DFT results

DFT-r2SCAN predicts that a neutral Tl vacancy (site 2 of 2) in FrTl2In (P21/m) (32-atom cell) has a DOS within ~0.4 eV of EF of 0.442 states/eV per atom.